| Compound | Symmetry | Functional | Remark | DOS within ~0.2 eV of EF [states/eV per atom] | Spin polarization ratio near the Fermi energy [%] | Voigt–Reuss–Hill shear modulus [GPa] | E_Hill [GPa] | C11 [GPa] | C12 [GPa] |
|---|---|---|---|---|---|---|---|---|---|
| ZnMnSn | P4/nmm | HSE | not the ground state | 0.313 | -18.86 | 32.68 | 82.78 | 103.0 | 26.17 |